## BaRuO2S (space group P4/mmm)
PBE results
cell volume per atom: 16.4 Å³ per atom

## orthorhombic RuOS (space group Pmn2_1)
PBEsol results
cell volume per atom: 11.9 Å³ per atom